Simulation summary

We ran PBEsol ΔSCF on r²SCAN+rVV10 geometries on a surface N atom (bonded to H and Si, and to Hf of the adsorbate; 0.7 Å below the adsorbate-free surface's top heavy atom) beside reacted HfI4 (split into HfI3 (on N) and I (on Si)) on amorphous Si3N4 bearing 4.3 NH2 groups and 4.3 NH groups per square nanometer (coverage 0.86 × 10¹⁴ cm⁻²) (remark: its lab check passed, but had no case like this; one small patch, and a learned potential made the glass; the surface is metastable, as it has a lower form; other products may be lower) and found that its core-level N 1s binding energy (from the vacuum level of the adsorbate-free surface, calibrated to one measured line) is 400.66 eV and its core-level N 1s binding-energy shift (relative to the substrate's own line) is -0.50 eV.